[r2SCAN+rVV10] SrCa3Te4 (Cmmm), at 300 K: a-axis lattice thermal conductivity of a single 100 nm grain = 4.2 W/(m K), lattice thermal conductivity κ_L of an individual 100 nm crystallite along the b axis = 3.9 W/(m K), κ_L ∥ c (within one 100 nm grain) = 4.4 W/(m K)